{"formula": "CuTe2Cl", "sg": "P21/c", "case": "sheet, 2 layers", "xc": "PBE+D3(BJ)", "ionization potential [eV]": 5.0}
{"formula": "(11-20) wurtzite SnC surface", "sg": "P63mc", "case": "H-capped slab of thickness 5.3 Å", "xc": "PBEsol", "ionization potential [eV]": 5.0}